Simulation summary

[RPBE//r²SCAN+rVV10] OH/H-terminated Si₀.₅Ge₀.₅(100) (OH on Si and H on Ge in each dimer, alternating sides of the row), etch step (*Ge)(*GeH)(*Si)Si(OH) + HF(g) + HF(g) → (*Ge)(*Si)SiF(OH) + *GeH2 + HF(g) (HF breaking the Si-Ge dimer bond, with a second HF as the proton's relay), at the Si that starts bonded to O at 1.66, Si at 2.36, Ge at 2.40 and Ge at 2.46 Å, whose 2.46 Å bond breaks, 1.22 nm² cell (remark: not checked against measurements; one random arrangement of the alloy): co-adsorption energy of the two reactant molecules (negative if bound) = -0.71 eV, ΔE (separated reactants → separated products) = -0.83 eV, overall reaction energy at the best site identified (reactants and products both separated) = -0.92 eV, adsorbed product complex energy with respect to the isolated reactants = -1.01 eV, desorption energy of the gas-phase product = 0.18 eV
[LAK + Boltzmann transport with a constant mean free path] Pt5TlSi (P4/mmm), r2SCAN structure (remark: the same calculation in r2SCAN missed its lab check): effective carrier density derived from the magnitude of the averaged Hall coefficient at 295 K = 1.27 ×10²² cm⁻³, ratio of Hall mobility to mean free path (in nm) at 295 K = 3.42 cm² V⁻¹ s⁻¹
[r²SCAN+rVV10] perovskite-type CaHfO₃, (001) film at -2% biaxial strain, space group P21/m, pseudocubic axes a ≤ b (remark: not checked against measurements): unit cell parameter a = 3.897 Å, unit-cell dimension b = 3.897 Å, unit-cell dimension c = 4.032 Å, formula-unit volume = 61.20 Å3, mean angle subtended at a shared anion by adjacent octahedral cations = 145.1 °, largest cell-angle deviation Δθ_max from 90° = 1.9 °
[PBE0-D3(BJ)//ωB97X-D3(BJ)] gas-phase dissociative ionization e⁻ + GeMe3(acac) → GeMe2(acac)⁺ + CH3 + 2 e⁻, acac: acetylacetonato (remark: not checked against measurements): thermochemical threshold E_th(0 K) = 7.45 eV
[HSE06] O on an outer site of N in free-standing monolayer MoSi2N4 (remark: a shallow level, mostly set by the cell's size; depends on the cell's size; such values missed their lab check): ε(+1/0) − E_v = 1.85 eV, E_c − ε(+1/0) = 0.43 eV, Fermi-level position of the +1/0 charge-state transition, with the vacuum level as zero = -3.94 eV
[ωB97M-V//ωB97X-D3(BJ)] gas-phase dissociative ionization e⁻ + HNEt2 → CH3CHNHCH2CH3 + H⁺ + 2 e⁻, parent molecule: diethylamine: thermochemical threshold E_th(0 K) = 17.29 eV
[HSE06] N_O in amorphous In-Ga-Zn-O (In:Ga:Zn = 2:1:1), at an O site originally bonded to Ga at 1.87 Å, In at 2.05 Å, In at 2.14 Å (remark: a learned potential made the glass; not checked against measurements, and a related check on crystals missed; one site in one model): ε(+1/-1) − E_v = 1.28 eV
[transition-state theory on r²SCAN+rVV10] a-SiO₂, reaction Si-O + HF → Si-F + H-O of one molecule with one Si-O bond, at one 1.63 Å bond picked as typical, with the attacked Si bonded to 4 O, and the leaving O to 2 Si at an angle of 126° to the bond (remark: not checked against measurements; a learned potential made the glass; the highest of 2 saddles; no tunnelling or back reaction): log₁₀(k_0/s⁻¹) at 25 °C, with the zero-point term absorbed into the prefactor k_0 = 12.9, log₁₀ of the elementary-step rate constant in s⁻¹ once the molecule has reached the bond, at 400 °C = 1.6, lg r at 400 °C (reaction frequency r per bond in s⁻¹, gas uptake equilibrated at 1 bar) = -1.8, log₁₀(k_0/s⁻¹) at 400 °C, with the zero-point term absorbed into the prefactor k_0 = 12.2, log₁₀ of the elementary-step rate constant in s⁻¹ once the molecule has reached the bond, at 900 °C = 5.9, lg r at 900 °C (reaction frequency r per bond in s⁻¹, gas uptake equilibrated at 1 bar) = 1.3